Calculated properties

Calculations on a regular Si atom (as a self-trapping site) near the interface of amorphous HfO2 on amorphous SiO2 (2.2 Å into the amorphous SiO2 from interface 1, at a site bonded to 4 O) with TASK (remark: one site in one model; one charge is only metastable; the same calculation in HSE06 missed its lab check) yield a thermodynamic charge-state transition energy (0/-1) measured from the valence band top of amorphous HfO₂ of 5.41 eV.